First-principles data

Silicon dissolved at low concentration in Ti₃MoC₃ [Cmcm] was studied in DFT-PBEsol, where its heat of solution of Si on C's site equals 2.40 eV, its heat of solution of Si on C's site at saturation equals 3.88 eV and its change of volume by one atom of Si on C's site equals 11.7 Å³.

Within DFT-r2SCAN, silicon dissolved at low concentration in Hf₃Al₃C₅ [P6₃/mmc] is found to have a heat of solution of Si on C's site of 1.98 eV, a heat of solution of Si on C's site at saturation of 2.05 eV and a change of volume by one atom of Si on C's site of 13.7 Å³.

A dilute Si solute in TaNb2C3 [C2/m] was studied in DFT-r2SCAN, where its heat of solution of Si on C's site equals 3.52 eV, its heat of solution of Si on C's site at saturation equals 4.12 eV and its change of volume by one atom of Si on C's site equals 10.9 Å³.

Silicon dissolved at low concentration in V₄GaC₃ [P6₃/mmc] was studied in DFT-PBEsol, where its heat of solution of Si on C's site equals 3.19 eV, its heat of solution of Si on C's site at saturation equals 3.57 eV and its change of volume by one atom of Si on C's site equals 10.0 Å³.

Within DFT-r2SCAN, silicon dissolved at low concentration in hexagonal WC [P6̄m2] is found to have a heat of solution of Si on C's site of 3.12 eV, a heat of solution of Si on C's site at saturation of 3.59 eV and a change of volume by one atom of Si on C's site of 9.8 Å³.